Simulation summary

[rev-vdW-DF2] Nb_Rh in RhAl(110) (Al/Rh-terminated, site depth 2.3 Å): height of Nb above the clean surface's top atoms = -1.80 Å, displacement of Nb from the lattice site = 0.46 Å, distance from Nb to the nearest Rh = 2.53 Å, distance from Nb to the nearest Al = 2.73 Å, Bader charge of Nb = 0.57 e, largest displacement of a host atom = 0.47 Å
[TASK] interstitial oxygen near the 4H-SiC(1-100)/SiO2 interface, 0.0 Å into the 4H-SiC from interface 2, bonded to 2 Si at charge +1, bonded to 2 Si at charge -2 (remark: one site in one model; shallow levels aren't counted; the defect moves or rebonds away from this site): stable charge with the Fermi level at the VBM of 4H-SiC = 0.00 e, stable charge with the Fermi level at the CBM of 4H-SiC = -2 e
[TASK] N vacancy near the interface of SiO2 on Si3N4 (model 2), 4.9 Å from interface 2 in a-Si3N4, coordinated by 3 Si (remark: one site in one model; a metastable level in HSE06; the glass itself may hold the carrier; the carrier is trapped on other atoms nearby; its rebonding leaves an atom further out short of a bond; the same calculation in HSE06 missed its lab check): transition level above valence band of amorphous Si3N4 (+2/+1) = 0.50 eV
[ωB97M-V//r2SCAN+rVV10] ScF3(100), fivefold site, ligand transfer F* + SiCl4 → Cl* + SiFCl3, which hands Cl to a top Sc atom (originally bonded to 5 F), in-plane supercell area: 1.62 nm2 (remark: r2SCAN+rVV10 missed its lab check on barriers): activation barrier (from the adsorbed state) = 0.26 eV, transition-state energy (relative to the separated reactants) = -0.40 eV, reverse barrier (from the adsorbed products) = 0.48 eV